Task: estimate the r²SCAN+rVV10 result for the 197Au Mössbauer resonance in AuI₂Rb (R3̄m, #166).
Answer: Au quadrupole splitting -4.13 mm/s, EFG tensor eigenvalue Vzz for Au -38.9 ×10²¹ V/m² and Au-site field-gradient asymmetry parameter 0.00

Task: estimate the r²SCAN result for the 197Au Mössbauer spectrum of FeAu2ScO6 (C2/c).
Answer: Au quadrupole splitting -1.32 mm/s, EFG tensor eigenvalue Vzz for Au -11.1 ×10²¹ V/m² and Au-site field-gradient asymmetry parameter 0.86

Q: What does r²SCAN give for the 193Ir Mössbauer resonance in BaIr₄Si₄ (I4/m, #87)?
A: The Ir quadrupole splitting is 2.19 mm/s, the EFG tensor eigenvalue Vzz for Ir is 13.7 ×10²¹ V/m² and the Ir-site field-gradient asymmetry parameter is 0.45.

Q: What does r²SCAN give for the 193Ir Mössbauer resonance in GaIr₂Ni₄Si (P4̄m2, #115)?
A: The Ir quadrupole splitting is 1.11 mm/s, the EFG tensor eigenvalue Vzz for Ir is 7.14 ×10²¹ V/m² and the Ir-site field-gradient asymmetry parameter is 0.24.

Q: What does r²SCAN give for the 193Ir Mössbauer resonance in AgCa₂IrO₆ (P1, #1)?
A: The Ir quadrupole splitting is -1.91 mm/s, the EFG tensor eigenvalue Vzz for Ir is -12.0 ×10²¹ V/m² and the Ir-site field-gradient asymmetry parameter is 0.43.

Task: estimate the r²SCAN result for the 193Ir Mössbauer resonance in CoGe₂IrY (I4̄m2, #119).
Answer: Ir quadrupole splitting -0.54 mm/s, EFG tensor eigenvalue Vzz for Ir -3.48 ×10²¹ V/m² and Ir-site field-gradient asymmetry parameter 0.02

Task: estimate the r²SCAN result for the 193Ir Mössbauer resonance in Ir₂Nb₂Sr (I4/mmm, #139).
Answer: Ir quadrupole splitting -4.43 mm/s, EFG tensor eigenvalue Vzz for Ir -28.7 ×10²¹ V/m² and Ir-site field-gradient asymmetry parameter 0.00

Task: estimate the r²SCAN result for the 193Ir Mössbauer resonance in CuIrLa₂Sn₄ (Amm2, #38).
Answer: Ir quadrupole splitting -0.39 mm/s, EFG tensor eigenvalue Vzz for Ir -2.56 ×10²¹ V/m² and Ir-site field-gradient asymmetry parameter 0.09